DFT results

Compound  Symmetry  System  Theory  Remark  Defect formation enthalpy ΔH_f [eV]
RbGaSbH  P3m1  neutral Ga_Sb defect, pure-element reservoirs, 36-atom supercell  DFT-r2SCAN  -  1.62
SrW₄O₁₂  Im3̄m  neutral V_O defect, pure-element reservoirs, 34-atom supercell  DFT-HSE06  doubtful: it includes the strain energy of another functional's geometry  5.82
RuCuAl₃  I4mm  neutral Al_Ru defect, pure-element reservoirs, 25-atom supercell  MS-B86bl  doubtful: it includes the strain energy of another functional's geometry  2.74
Mg₂Fe₃P  R3̄m  neutral Mg_Fe defect, pure-element reservoirs, 24-atom supercell  DFT (LDA)  not the ground state; doubtful: it includes the strain energy of another functional's geometry  0.44
Pt₃Ni₅  Cmmm  neutral V_Pt defect (next to 10 Ni and 2 Pt), 32-atom supercell, Pt-rich conditions  DFT-r2SCAN  -  1.79
Y₂PdGa  Fm3̄m  neutral Pd_Ga defect, pure-element reservoirs, 32-atom supercell  DFT-PBEsol  -  -0.70
Ba₄Sr₅Ir  I4/mmm  neutral Irᵢ defect, pure-element reservoirs, 30-atom supercell  PET-MAD-S 1.6 (machine-learned potential)  -  -0.60
SrSnS₃  Cmcm  neutral Srᵢ defect, pure-element reservoirs, 30-atom supercell  PET-OMAD-S+D3(BJ) (machine-learned potential)  -  -0.61